Calculated properties

| crystal | space group | system | theory | remark | maximum zone-center phonon frequency (no LO-TO splitting) [cm⁻¹] |
|---|---|---|---|---|---|
| Ag2BiGaTe4 | I-4 | - | PBEsol | without LO-TO splitting | 187 |
| Rb2TlInO4 | P2/m | - | r2SCAN+D3(BJ)-ATM | without LO-TO splitting | 469 |
| ScPd₂Cu | I4/mmm | - | PBEsol | without LO-TO splitting | 230 |
| Mg₃S₂Se | Immm | - | PBEsol+D3(BJ) | without LO-TO splitting | 300 |
| Hf2MoPt | Fm-3m | - | r2SCAN | without LO-TO splitting | 198 |
| Sn₃Ge₂Pb | I4̄m2 | - | PBEsol | without LO-TO splitting | 209 |
| MgHg2ZnTe4 | P-4m2 | - | HSE06 | without LO-TO splitting | 271 |
| ReNi₂ | Cmcm | - | r2SCAN | without LO-TO splitting | 280 |
| AgHg₂GaS₄ | I4̄2m | biaxially strained by +1% in the (001) plane | r2SCAN | without LO-TO splitting | 332 |
| ordered In₀.₂₅Ga₀.₇₅As₀.₅Sb₀.₅ | R3m | biaxially strained by +3% in the (112̄0) plane | r2SCAN | without LO-TO splitting | 237 |
| Hf₃Sc₂Zn | P4/mmm | - | PBEsol | without LO-TO splitting | 187 |
| H3OBr | R3m | - | LDA | doubtful: it relaxed to a cell whose proportions differ from the given one's by over 8%; without LO-TO splitting | 2870 |
| ScRhS | F4̄3m | - | PBEsol | without LO-TO splitting | 255 |
| Hg6SSe4Te | P3m1 | - | PBEsol | without LO-TO splitting | 245 |
| Pt₂IrCu₃ | P4/mmm | - | PBEsol | without LO-TO splitting | 246 |
| TaMo₄ | I4/m | +3.6% biaxial strain in (001), no Poisson relaxation | EAM (force field) | without LO-TO splitting | 212 |
| FeNi₃S₄ | P4̄3m | - | MACE-MPA-0 (machine-learned potential) | without LO-TO splitting | 381 |
| LaPtI | P3̄m1 | - | MACE-MPA-0+D3(BJ) (machine-learned potential) | without LO-TO splitting | 161 |
| ordered AgTe₀.₅S₁.₅ | Cc | - | PBEsol | without LO-TO splitting | 344 |
| NbWSnP | Imm2 | - | PET-OMat-S (machine-learned potential) | without LO-TO splitting | 363 |
| YSc₃In₄ | I4/mmm | - | SevenNet-l3i5 (machine-learned potential) | without LO-TO splitting | 185 |
| BaSr₂ZnSi₂O₈ | P3̄m1 | - | CAM-B3LYP | without LO-TO splitting | 1027 |
| YAu3P | P4mm | - | PBEsol | without LO-TO splitting | 358 |
| BaCe₂Se₃ | P3̄m1 | - | PBEsol | without LO-TO splitting | 192 |